Relaxed structures from a DFT study of Pd on Ga's site in GaAlSb2 (P-4m2)

They can include metastable forms and reference structures, such as a clean host or a free molecule. Learned potentials proposed many of the starting structures, and made any amorphous part.

A periodic cell (Al12Ga11PdSb24, charge -2, net moment 1 μB), relaxed in DD-RSH-CAM:
48
Lattice="-4.3383 -8.6766 -6.1288 4.3383 -8.6766 6.1288 -8.6766 4.3383 6.1288" pbc="T T T"
Al -2.19 -10.875 -3.054
Al -6.479 -6.484 -3.069
Al -2.188 -6.463 -3.049
Sb -2.16 -13.063 -1.551
Sb -2.151 -8.67 -1.562
Sb -6.519 -8.668 -1.54
Sb -6.481 -4.318 -1.526
Sb -2.127 -4.287 -1.53
Ga -8.692 -4.321 -0.06
Ga -0.031 -13.147 0.046
Ga -8.681 -8.68 0.018
Ga -4.324 -8.669 -0.03
Ga -0.01 -8.675 -0.002
Ga -4.304 -4.312 -0.005
Ga 0.011 -4.213 0.053
Sb -0.003 -10.887 1.486
Sb -4.331 -10.841 1.495
Sb -8.689 -6.487 1.527
Sb -4.351 -6.502 1.521
Sb -0.013 -6.471 1.494
Sb -8.691 -2.171 1.533
Sb -4.325 -2.147 1.532
Sb 0.013 -15.327 1.564
Sb 0.013 -2.029 1.56
Al -2.163 -10.846 3.043
Al -6.472 -10.906 3.066
Al 2.132 -10.794 3.061
Al 2.125 -6.576 3.064
Al -6.526 -6.523 3.07
Al -2.174 -6.515 3.053
Al -2.136 -2.177 3.067
Al -6.508 -2.144 3.059
Sb -6.534 -13.015 4.617
Sb -6.551 -8.71 4.588
Sb -2.207 -8.684 4.587
Sb 2.217 -8.686 4.61
Sb -2.19 -4.353 4.598
Sb -6.506 -4.332 4.586
Sb -6.512 0.031 4.594
Ga 0.028 -8.693 6.037
Ga -4.378 -8.676 6.126
Ga 0.008 -4.364 6.116
Ga -4.346 -4.357 6.157
Sb 0.025 -6.547 7.629
Sb -4.335 -6.528 7.693
Sb -4.343 -2.178 7.683
Al -2.115 -6.452 9.193
Pd -4.333 -4.338 12.222

A periodic cell (Al12Ga11PdSb24, charge -3), relaxed in DD-RSH-CAM:
48
Lattice="-4.3383 -8.6766 -6.1288 4.3383 -8.6766 6.1288 -8.6766 4.3383 6.1288" pbc="T T T"
Al -2.234 -10.89 -3.071
Al -6.431 -6.451 -3.097
Al -2.232 -6.419 -3.052
Sb -6.502 -8.655 -1.575
Sb -2.162 -8.657 -1.597
Sb -2.149 -13.049 -1.529
Sb -6.491 -4.309 -1.512
Sb -2.105 -4.277 -1.503
Ga -8.71 -4.302 -0.051
Ga -8.661 -8.669 0.002
Ga -4.32 -8.661 -0.04
Ga -0.03 -8.657 -0.014
Ga -4.3 -4.293 -0.007
Ga -0.044 -13.065 0.105
Ga 0.015 -4.263 0.11
Sb 0.028 -15.262 1.504
Sb -4.341 -10.827 1.502
Sb -0.013 -10.823 1.505
Sb -8.7 -6.481 1.531
Sb -4.351 -6.491 1.519
Sb -0.012 -6.504 1.523
Sb -4.312 -2.134 1.54
Sb 0.014 -2.063 1.501
Sb -8.705 -2.158 1.557
Al -2.095 -2.191 3.047
Al -6.478 -10.892 3.095
Al -2.175 -10.829 3.06
Al 2.12 -10.774 3.095
Al 2.128 -6.582 3.102
Al -6.529 -6.516 3.071
Al -2.182 -6.515 3.07
Al -6.501 -2.128 3.061
Sb -6.56 -13.003 4.634
Sb -6.572 -8.685 4.61
Sb -2.211 -8.676 4.614
Sb 2.283 -8.685 4.641
Sb -6.506 -4.321 4.59
Sb -2.203 -4.346 4.61
Sb -6.519 0.034 4.611
Ga 0.064 -8.68 6.029
Pd -8.644 -12.999 6.12
Ga -4.39 -8.663 6.145
Ga 0.005 -4.36 6.123
Ga -4.353 -4.349 6.182
Sb 0.034 -6.542 7.642
Sb -4.344 -6.518 7.72
Sb -4.346 -2.154 7.697
Al -2.109 -6.437 9.216

A periodic cell (Al12Ga11PdSb24, charge -1, net moment 2 μB), relaxed in DD-RSH-CAM:
48
Lattice="-4.3383 -8.6766 -6.1288 4.3383 -8.6766 6.1288 -8.6766 4.3383 6.1288" pbc="T T T"
Al -6.482 -6.516 -3.116
Al -2.198 -6.503 -3.106
Sb -2.191 -13.022 -1.559
Sb -6.51 -8.676 -1.555
Sb -2.17 -8.678 -1.57
Sb -6.432 -4.346 -1.569
Sb -2.127 -4.328 -1.566
Ga -0.043 -13.05 0.007
Ga -8.658 -8.694 0.025
Ga -4.333 -8.68 -0.024
Ga -0.013 -8.677 -0.016
Ga -8.574 -4.34 -0.022
Ga -4.285 -4.328 -0.022
Sb 0.001 -15.275 1.461
Sb -4.352 -10.844 1.523
Sb -0.003 -10.85 1.525
Sb -8.656 -6.505 1.535
Sb -4.341 -6.505 1.51
Sb 0.003 -6.504 1.526
Sb -8.664 -2.177 1.538
Sb -4.337 -2.165 1.52
Sb 0.01 -2.089 1.451
Al -10.874 -6.512 3.019
Al -2.132 -2.159 3.019
Al -6.487 -10.897 3.121
Al -2.178 -10.839 3.054
Al 2.146 -10.789 3.1
Al 2.146 -6.564 3.104
Al -6.497 -6.517 3.076
Al -2.179 -6.506 3.054
Al -6.494 -2.165 3.071
Sb -6.54 -8.687 4.606
Sb -2.256 -8.672 4.59
Sb -6.498 -4.338 4.6
Sb -2.186 -4.328 4.573
Sb -6.483 0.004 4.599
Sb -6.438 -13.013 4.707
Sb 2.112 -8.68 4.696
Ga -0.087 -8.678 6.098
Ga -0.016 -4.342 6.12
Ga -8.658 0.029 6.13
Ga -4.391 -8.663 6.167
Ga -4.332 -4.342 6.156
Sb -4.334 -6.497 7.716
Sb -0.02 -6.513 7.653
Sb -4.334 -2.184 7.71
Al -2.145 -6.453 9.251
Pd -4.333 -4.339 12.138

A periodic cell (Al12Ga11PdSb24, charge +1, net moment 2 μB), relaxed in DD-RSH-CAM:
48
Lattice="-4.3383 -8.6766 -6.1288 4.3383 -8.6766 6.1288 -8.6766 4.3383 6.1288" pbc="T T T"
Pd -4.328 -8.676 -6.085
Al -6.529 -6.516 -3.062
Sb -2.183 -13.028 -1.537
Sb -6.511 -8.679 -1.528
Sb -2.17 -8.68 -1.529
Sb -6.515 -4.332 -1.533
Sb -2.187 -4.324 -1.546
Ga -4.34 -8.672 -0.003
Ga -8.701 -4.345 -0.007
Ga -4.346 -4.336 0
Sb -0.014 -15.22 1.55
Sb 0.01 -10.86 1.544
Sb -4.345 -10.847 1.532
Sb -8.673 -6.51 1.533
Sb -4.339 -6.507 1.527
Sb 0.011 -6.497 1.537
Sb -8.674 -2.166 1.523
Sb -4.34 -2.162 1.526
Sb -0.003 -2.142 1.539
Al -6.516 -10.856 3.06
Al -2.173 -10.852 3.054
Al -10.839 -6.502 3.055
Al -6.505 -6.507 3.058
Al -2.169 -6.504 3.051
Al -10.835 -2.182 3.051
Al -6.508 -2.173 3.051
Al -2.179 -2.16 3.06
Sb -6.57 -13.014 4.634
Sb -6.496 -8.686 4.584
Sb -2.154 -8.677 4.581
Sb 2.238 -8.672 4.646
Sb -6.502 -4.338 4.585
Sb -2.165 -4.344 4.584
Sb -6.5 0.002 4.58
Ga -8.673 -8.708 6.086
Ga -4.325 -8.682 6.113
Ga 0.02 -8.676 6.118
Ga -8.667 -4.338 6.106
Ga -4.334 -4.336 6.117
Ga -0.008 -4.333 6.128
Ga -8.676 0.026 6.079
Ga -4.343 0.002 6.131
Sb -4.331 -6.51 7.647
Sb -0.013 -6.501 7.661
Sb -4.335 -2.177 7.654
Al -6.483 -6.497 9.183
Al -2.183 -6.499 9.19
Al -6.489 -2.173 9.186

A periodic cell (Al12Ga11PdSb24, net moment 1 μB), relaxed in DD-RSH-CAM:
48
Lattice="-4.3383 -8.6766 -6.1288 4.3383 -8.6766 6.1288 -8.6766 4.3383 6.1288" pbc="T T T"
Pd -4.326 -8.676 -6.073
Al -2.186 -10.854 -3.088
Al -6.502 -6.502 -3.079
Al -2.183 -6.501 -3.082
Sb -6.501 -8.676 -1.553
Sb -2.172 -8.68 -1.556
Sb -2.174 -13.019 -1.535
Sb -6.522 -4.337 -1.534
Sb -2.171 -4.33 -1.541
Ga -4.335 -8.676 -0.011
Ga -8.709 -4.339 -0.004
Ga -4.341 -4.333 -0.006
Sb -0.005 -15.179 1.511
Sb -4.344 -10.845 1.531
Sb 0.008 -10.837 1.542
Sb -8.677 -6.512 1.527
Sb -4.335 -6.507 1.52
Sb 0.014 -6.52 1.542
Sb -8.682 -2.167 1.528
Sb -4.334 -2.165 1.524
Sb -0.004 -2.184 1.501
Al -2.158 -2.173 3.048
Al -6.515 -10.856 3.073
Al -2.172 -10.848 3.062
Al -6.504 -6.508 3.056
Al -2.168 -6.508 3.059
Al -6.506 -2.172 3.051
Sb -6.572 -13.012 4.626
Sb -6.507 -8.678 4.586
Sb -2.159 -8.678 4.59
Sb 2.249 -8.679 4.641
Sb -6.505 -4.338 4.584
Sb -2.174 -4.341 4.587
Sb -6.506 -0.004 4.58
Ga -8.679 -8.67 6.118
Ga -4.335 -8.678 6.123
Ga 0.03 -8.674 6.119
Ga -8.679 -4.339 6.11
Ga -4.34 -4.34 6.13
Ga -0.007 -4.337 6.128
Ga -8.674 -0.015 6.111
Ga -4.333 0 6.117
Sb -4.338 -6.511 7.659
Sb -0.009 -6.503 7.663
Sb -4.336 -2.169 7.655
Al -6.494 -6.494 9.203
Al -2.18 -6.495 9.204
Al -6.49 -2.182 9.208
